Computed values

reaction cyclo[C(CH3)(NCH3)N(CH3)Si]* → SiN(C(CH3)(NCH3))(CH3)* on Ni(111) / rev-vdW-DF2 (remark: the saddle has no imaginary mode on a rigid slab) / C-Si bond length in the transition state (breaking bond) 2.76 Å / net QTAIM charge on the adsorbate in the transition state 0.02 e / ZPE correction to the forward barrier 0.00 eV